First-principles data

Pt3Zn3Sb2 (space group Pmm2)
functional: GGA-PBEsol
unit-cell parameter a: 4.843 Å
cell parameter along the b axis: 6.164 Å
lattice parameter c: 4.539 Å
crystallographic density Dx: 12.56 g/cm^3
⟨dNN⟩: 2.627 Å

Al2B3N5 (space group Fmm2, orthorhombic)
functional: rev-vdW-DF2
unit-cell parameter a: 6.312 Å
cell parameter along the b axis: 13.66 Å
lattice parameter c: 4.811 Å
crystallographic density Dx: 2.505 g/cm^3
⟨dNN⟩: 1.522 Å

Cd6S3Se2Te (space group Cm, monoclinic)
functional: GGA-PBEsol
unit-cell parameter a: 22.16 Å
cell parameter along the b axis: 4.266 Å
lattice parameter c: 6.949 Å
crystallographic density Dx: 5.342 g/cm^3
⟨dNN⟩: 2.576 Å
β (conventional cell): 90.10 deg

TiMo2ReTe8 (space group P-6m2, hexagonal), external pressure of 2 GPa
functional: rev-vdW-DF2
unit-cell parameter a: 3.577 Å
lattice parameter c: 26.89 Å
crystallographic density Dx: 8.063 g/cm^3
⟨dNN⟩: 2.730 Å
shortest bond length from Mo to its first coordination sphere: 2.733 Å
distance from molybdenum to the furthest atom in its first coordination sphere: 2.743 Å

HfGeSi4O12 (space group C2, monoclinic)
functional: GGA-PBEsol
unit-cell parameter a: 9.188 Å
cell parameter along the b axis: 4.895 Å
lattice parameter c: 11.29 Å
crystallographic density Dx: 3.634 g/cm^3
⟨dNN⟩: 1.659 Å
β (conventional cell): 90.36 deg

SrHf7 (space group Pmm2, orthorhombic), +1.5% isotropic strain within the (001) plane
functional: GGA-PBEsol
unit-cell parameter a: 3.238 Å
cell parameter along the b axis: 10.40 Å
lattice parameter c: 5.598 Å
crystallographic density Dx: 11.77 g/cm^3
⟨dNN⟩: 3.111 Å
shortest bond length from Hf to its first coordination sphere: 3.040 Å

V2MnCo (space group P4/mmm, tetragonal)
functional: GGA-PBEsol
unit-cell parameter a: 2.853 Å
lattice parameter c: 5.646 Å
crystallographic density Dx: 7.795 g/cm^3
⟨dNN⟩: 2.453 Å

LaNiZn2 (space group Cmmm, orthorhombic)
functional: GGA-PBEsol
unit-cell parameter a: 4.145 Å
cell parameter along the b axis: 18.19 Å
lattice parameter c: 3.975 Å
crystallographic density Dx: 7.277 g/cm^3
⟨dNN⟩: 2.606 Å
shortest bond length from La to its first coordination sphere: 3.098 Å

SnReSe2Te2 (space group Pm, monoclinic), external pressure of 3 GPa
functional: r2SCAN+rVV10
unit-cell parameter a: 5.802 Å
cell parameter along the b axis: 3.451 Å
lattice parameter c: 7.246 Å
crystallographic density Dx: 8.262 g/cm^3
⟨dNN⟩: 2.592 Å
shortest bond length from Sn to its first coordination sphere: 2.748 Å

SnSi5C3Ge3 (space group P3m1, trigonal), -1% strain applied along the [0001] axis
functional: GGA-PBE
unit-cell parameter a: 3.591 Å
lattice parameter c: 17.85 Å
crystallographic density Dx: 4.274 g/cm^3
⟨dNN⟩: 2.077 Å
shortest bond length from C to its first coordination sphere: 1.885 Å
distance from carbon to the furthest atom in its first coordination sphere: 2.140 Å

Cs3Rb3O2Br2 (space group Fmmm, orthorhombic)
functional: GGA-PBE
unit-cell parameter a: 11.16 Å
cell parameter along the b axis: 11.48 Å
lattice parameter c: 11.79 Å
crystallographic density Dx: 3.721 g/cm^3
⟨dNN⟩: 3.081 Å
shortest bond length from Br to its first coordination sphere: 4.004 Å

Co4Ga2O7 (space group P63/mmc)
functional: PBE+U
unit-cell parameter a: 3.254 Å
lattice parameter c: 33.00 Å

SrFe2As4 (space group Fddd, orthorhombic)
functional: GGA-PBE
unit-cell parameter a: 5.711 Å
cell parameter along the b axis: 9.631 Å
lattice parameter c: 21.09 Å

HfVNiSi4 (space group Cmcm)
functional: GGA-PBE
unit-cell parameter a: 3.580 Å
cell parameter along the b axis: 31.00 Å
lattice parameter c: 3.587 Å

ordered Sc0.5In0.5N (space group C2/m, monoclinic), -0.75% isotropic strain within the (001) plane
functional: GGA-PBEsol
unit-cell parameter a: 10.61 Å
cell parameter along the b axis: 3.208 Å
lattice parameter c: 5.596 Å
crystallographic density Dx: 6.626 g/cm^3
⟨dNN⟩: 2.241 Å
shortest bond length from Sc to its first coordination sphere: 2.211 Å

FeO (space group Fm-3m), +0.8% biaxial strain in the (111) plane
functional: GGA-PBEsol
unit-cell parameter a: 4.248 Å
crystallographic density Dx: 6.227 g/cm^3
⟨dNN⟩: 2.124 Å
shortest bond length from Fe to its first coordination sphere: 2.124 Å
distance from iron to the furthest atom in its first coordination sphere: 2.124 Å
perpendicular strain ε⊥ along the (111) normal: -1.130 %
experiment: unstrained FeO (wüstite, Fm-3m): a = 4.307 Å (actual composition about Fe0.95O), density = 5.7 g/cm³